Simulation summary

aqueous [Mn(NH3)4(H2O)2]²⁺, octahedral, sextet
functional: ωB97M-V/SMD//B3LYP-D4 with no outer waters
lowest Wiberg bond order from Mn to ammonia: 0.18
highest Wiberg bond order from Mn to ammonia: 0.19
Wiberg bond order from Mn to water: 0.12